First-principles data

## Ba6Se3SCl2 (C2/m, No. 12)
r2SCAN+rVV10 results
L*: 24
a*: -5
b*: -19
CIELAB chroma C*: 20

## LaNiZn (C2/m)
DFT-r2SCAN results
L*: 79
a*: 2
b*: -1
CIELAB chroma C*: 2

## La2Pd4GaP3 (P-4m2, No. 115)
DFT-r2SCAN results
L*: 70
a*: 4
b*: -1
CIELAB chroma C*: 4

## Ba2RhCu3Sb4 (P-4m2)
DFT-r2SCAN results
L*: 70
a*: 4
b*: -1
CIELAB chroma C*: 4